DFT results

double perovskite Ba2HoRuO6 by DFT-r2SCAN -> density 7.31 g/cm³, energy relative to competing phases -74 meV per atom
K4CrAgSb2 (space group Pmma) by DFT-r2SCAN -> density 3.35 g/cm³, energy relative to competing phases 81 meV per atom, cohesive energy (E_coh) 2.24 eV/atom
MoOF (space group Pmn21, orthorhombic) by r2SCAN+U -> density 5.58 g/cm³, energy relative to competing phases 46 meV per atom
AgAuBr4 (space group C2/c, monoclinic) by rev-vdW-DF2 -> density 6.24 g/cm³, energy relative to competing phases -31 meV per atom
Li5Cu9Al2Si4 (space group P-4m2, tetragonal) by DFT-r2SCAN -> density 5.35 g/cm³, energy relative to competing phases 18 meV per atom, cohesive energy (E_coh) 3.66 eV/atom, total DOS at the Fermi energy 0.19 per eV per atom
K3O(OH) (space group R3c, rhombohedral) by DFT-r2SCAN -> density 2.33 g/cm³, energy relative to competing phases 37 meV per atom, cohesive energy (E_coh) 3.03 eV/atom
LaMn2Ge2 (space group I4/mmm, tetragonal) by DFT-PBE -> density 6.87 g/cm³, energy relative to competing phases -23 meV per atom, cohesive energy (E_coh) 4.36 eV/atom, total DOS at the Fermi energy 0.59 per eV per atom
Ta2V3Be (space group P63/mmc, hexagonal) by DFT-r2SCAN -> density 10.28 g/cm³, energy relative to competing phases 105 meV per atom, cohesive energy (E_coh) 5.68 eV/atom, total DOS at the Fermi energy 1.11 per eV per atom
Na2Ga2SnS6 (space group Fdd2, orthorhombic) by r2SCAN+rVV10 -> density 3.08 g/cm³, energy relative to competing phases 2 meV per atom, cohesive energy (E_coh) 3.71 eV/atom; vs experiment: density = 3.073 g/cm³ (α, orthorhombic, X-ray density)
NaPt6Zn5 (space group I4/mmm) by DFT-r2SCAN -> density 14.49 g/cm³, energy relative to competing phases 68 meV per atom, cohesive energy (E_coh) 4.07 eV/atom, total DOS at the Fermi energy 0.25 per eV per atom
CaSnSiO5 (space group C2/c, monoclinic) by DFT-r2SCAN -> density 4.52 g/cm³, energy relative to competing phases -3 meV per atom, cohesive energy (E_coh) 5.78 eV/atom; vs experiment: density = 4.3 g/cm³ (malayaite)
Mg5Ir2Pt (space group P4/mmm, tetragonal) by DFT-r2SCAN -> density 9.17 g/cm³, cohesive energy (E_coh) 4.02 eV/atom, total DOS at the Fermi energy 0.267 per eV per atom
Rb2CuTaS4 (space group Fddd, orthorhombic) by DFT-r2SCAN -> density 3.97 g/cm³, energy relative to competing phases 6 meV per atom, cohesive energy (E_coh) 4.42 eV/atom
Te2S3 (space group Pnma, orthorhombic) by r2SCAN+rVV10 -> density 4.36 g/cm³, cohesive energy (E_coh) 2.70 eV/atom
LiTlS (space group P4/nmm) by DFT-r2SCAN -> density 6.07 g/cm³, cohesive energy (E_coh) 3.14 eV/atom
Mo6AlGe (space group Pm-3, cubic) by DFT-PBE -> density 9.17 g/cm³, energy relative to competing phases -13 meV per atom, cohesive energy (E_coh) 5.83 eV/atom, total DOS at the Fermi energy 0.53 per eV per atom
Li5CaEuBi3 (space group I4mm) by r2SCAN+rVV10 -> density 6.03 g/cm³, energy relative to competing phases 15 meV per atom, cohesive energy (E_coh) 2.85 eV/atom
LiSrTe2 (space group P4/nmm, tetragonal) by DFT-PBE -> density 4.88 g/cm³, energy relative to competing phases 76 meV per atom, cohesive energy (E_coh) 3.20 eV/atom, total DOS at the Fermi energy 0.13 per eV per atom
BiN (space group P4/nmm) by r2SCAN+rVV10 -> density 9.54 g/cm³, energy relative to competing phases 551 meV per atom, cohesive energy (E_coh) 3.14 eV/atom
(S2F3)(As2F11) (space group P1) by r2SCAN+D4 -> density 2.94 g/cm³, energy relative to competing phases 79 meV per atom
Ta9Te4 (space group R-3m, rhombohedral) by r2SCAN+rVV10 -> density 11.77 g/cm³, energy relative to competing phases 224 meV per atom, cohesive energy (E_coh) 6.56 eV/atom, total DOS at the Fermi energy 0.55 per eV per atom
TbOsGa3 (space group Pm-3m, cubic) by DFT-r2SCAN -> density 10.63 g/cm³, energy relative to competing phases 8 meV per atom, total DOS at the Fermi energy 0.38 per eV per atom
Ti3Nb2Ge3 (space group P63/mcm, hexagonal) by DFT-r2SCAN -> density 6.78 g/cm³, cohesive energy (E_coh) 5.46 eV/atom, total DOS at the Fermi energy 0.65 per eV per atom
GdHg3 (space group P63/mmc, hexagonal) by DFT-r2SCAN -> density 13.22 g/cm³, energy relative to competing phases -44 meV per atom, cohesive energy (E_coh) 1.76 eV/atom, total DOS at the Fermi energy 0.48 per eV per atom